{"compound": "aqueous oxidation of the Si-Ge bond of SiH2-Ge on an edge of a ten-atom cage cut from silicon and capped with H, as on a (100) face, with Si elsewhere (a cluster model of SiGe) by peracetic acid", "system": "oxidation in a single elementary step, 1 molar etchant, 3 more waters included explicitly", "method": "r²SCAN-D4/SMD//B3LYP-D4", "remark": "this method missed its lab check; a structure keeps a stray imaginary mode", "Gibbs energy of the transition state relative to the separated reactants (Ge-O forms, Si-O forms, Si-Ge breaks, O-O breaks and H transfer, 25 °C) [kJ/mol]": 73.9}
{"compound": "Ta–O bond scission in TaO(OH)2-OTaO(OH)2, a molecular model of Ta2O5, via acidic hydrolysis with H3O⁺ in water", "system": "1 M etchant, +6 explicit H2O, hydrolytic cleavage", "method": "ωB97M-V/C-PCM//B3LYP-D4", "remark": "this method missed its lab check; includes the metal's uptake of water; the metal may hold too few waters; forms with a further bridge, which can be much lower, were left out", "ΔG(separated reactants → TS) at 25 °C for Ta–O rupture [kJ mol⁻¹]": -88.3, "relative free energy of the product complex (PC) at 25 °C, with the sum of the isolated reactants set to zero [kJ mol⁻¹]": -133.8}
{"compound": "In–N bond scission in In(OH)F(H2O)-NHIn(OH)2(H2O), a molecular model of InN, via acidic hydrolysis with H3O⁺ in water", "system": "1 M etchant, +3 explicit H2O, hydrolytic cleavage", "method": "LC-ωPBE-D3(BJ)/SMD//B3LYP-D4", "remark": "this method missed its lab check; includes the metal's uptake of water; the metal may hold too few waters; forms with a further bridge, which can be much lower, were left out", "Gibbs free energy of the TS relative to separated reactants, In-N cleavage with H transfer, at 25 °C [kJ mol⁻¹]": 15.1, "relative free energy of the product complex (PC) at 25 °C, with the sum of the isolated reactants set to zero [kJ mol⁻¹]": -77.7}
{"compound": "the aqueous oxidation of the Si-H bond of SiH(GeH3)2-H (a cluster model of SiGe) by peracetic acid", "system": "3 further explicit waters, etchant at 1 mol/L, one-step oxidation", "method": "LC-ωPBE-D3(BJ)/SMD//B3LYP-D4", "remark": "this method missed its lab check", "Gibbs energy of the transition state relative to the separated reactants (Si-O forms, H-O forms, Si-H breaks, O-O breaks and H transfer, 25 °C) [kJ mol⁻¹]": 163.6}
{"compound": "the aqueous cleavage of the In-N bond of In(OH)2(H2O)-NHIn(OH)2(H2O) (a cluster model of InN) by acid hydrolysis with H3O⁺", "system": "3 further explicit waters, etchant at 1 mol/L, hydrolysis", "method": "PBE0-D3(BJ)/SMD//B3LYP-D4", "remark": "this method missed its lab check; includes the metal's uptake of water; the metal may hold too few waters; forms with a further bridge, which can be much lower, were left out", "Gibbs free energy of the TS relative to separated reactants, In-N cleavage with H transfer, at 25 °C [kJ mol⁻¹]": 11.2, "relative free energy of the product complex (PC) at 25 °C, with the sum of the isolated reactants set to zero [kJ mol⁻¹]": -82.4}